First-principles data

formula; case; method; remark; result
Cl_i defect in amorphous Ga-Zn oxide, cation ratio Ga:Zn = 1:2; charge -1, as a chloride ion, with Cl bonded to Zn at 2.29 Å, Zn at 2.59 Å, Zn at 2.78 Å, Zn at 2.79 Å; DFT-r2SCAN; a learned potential made the glass; "highest harmonic vibrational frequency of the defect atoms (host fixed) 250 cm^-1; QTAIM charge of that Cl atom -0.68 e"
fluorine incorporated in place of oxygen in the amorphous InGaZnO₄ network; charge +1, F as fluoride, bonded to In (2.19 Å), In (2.19 Å), Zn (2.35 Å); DFT-r2SCAN; a learned potential made the glass; "highest harmonic vibrational frequency of the defect atoms (host fixed) 329 cm^-1; QTAIM charge of that F atom -0.78 e"